Calculated properties

- S-doped GaAlAs<sub>2</sub> (P-4m2, 1.56% of As sites substituted, 3.4×10²⁰ cm⁻³), ordered alloy, periodic array of neutral dopants, at the undoped r2SCAN lattice, site symmetry mm2: r²SCAN (remark: not checked against measurements) average distance from S to its nearest neighbors 2.478 angstrom, min. NN distance of S 2.403 angstrom, length of the longest bond between sulfur and its nearest neighbours 2.554 angstrom, displacement of the S atom from its ideal lattice site 0.03 angstrom, average first-shell distance around the replaced atom in the undoped lattice 2.457 angstrom